Computed values

Ti5W4 [P-3m1, no. 164] by hybrid DFT (HSE06) → volume 16.2 Å³/atom
Hf3Sb4ScTi4 [I4mm, no. 107] by DFT (r2SCAN) → volume 20.2 Å³/atom
BaSrAuGe [R3m] by DFT-PBEsol → volume 36.6 Å³/atom
beta-aluminum titanate [Cmcm, no. 63] by PET-MAD-S 1.6 (machine-learned potential) → volume 10.1 Å³/atom
HgZn4S4Te [R3m] by DFT (r2SCAN) → volume 22.5 Å³/atom
Br2CaClPb2Sb [P4/mmm, no. 123] by DFT-PBEsol → volume 32.9 Å³/atom
MoSnW [I4/mmm, no. 139] by OFR2 → volume 18.5 Å³/atom
Pt2SSe5Ta [P3m1, no. 156] by rVV10 → volume 22.2 Å³/atom
AlMo3PdTi3 [R3, no. 146] by DFT (r2SCAN) → volume 15.6 Å³/atom
AlB3GaN5 [R3m, no. 160], under an applied pressure of 10 GPa by BEEF-vdW → volume 7.7 Å³/atom
CoIr4 [I4/m, no. 87] by DFT-PBEsol → volume 13.4 Å³/atom
WMo6 [R-3m] by DFT (r2SCAN) → volume 15.7 Å³/atom
Ge3Pb2Si3 [Pm, no. 6] by PET-OMAD-S (machine-learned potential) → volume 25.3 Å³/atom
BeCdS4Zn2 [R3m, no. 160] by DFT-PBEsol → volume 19.2 Å³/atom
KO2RbTl2 [Cm, no. 8], -2.4% isotropic strain within the (010) plane by DFT-PBEsol → volume 23.3 Å³/atom
FePtNi4 [P2/m] by PET-OMat-S (machine-learned potential) → volume 11.8 Å³/atom